W(CO)$_{6}$ adsorbate on a clean GaN(10$\bar{1}$0) substrate, 1.01 intact molecules per nm²
functional: r2SCAN+rVV10
remark: at best metastable, as a reacted form is lower in r2SCAN+rVV10
shortest interfacial W-Ga bond, adsorbate W to substrate Ga: 2.98 angstrom
shortest interfacial O-Ga bond, adsorbate O to substrate Ga: 2.05 angstrom
shortest interfacial C-N bond, adsorbate C to substrate N: 1.38 angstrom
maximum adsorption-induced W–C bond length change: 0.213 angstrom
maximum adsorption-induced C–O bond length change: 0.128 angstrom